Calculated properties

In3Al2P3Sb2 in Cm, neutral Sb-on-Al antisite (next to 4 P), 30-atom cell
functional: r2SCAN meta-GGA
average outward breathing displacement of the defect's nearest neighbours: 0.224 Å
largest host-atom relaxation distance: 0.333 Å

Heusler TiFe2Ga, neutral V_Fe defect, supercell size: 32 atoms
functional: r2SCAN meta-GGA
remark: doubtful
average outward breathing displacement of the defect's nearest neighbours: -0.084 Å
largest host-atom relaxation distance: 0.131 Å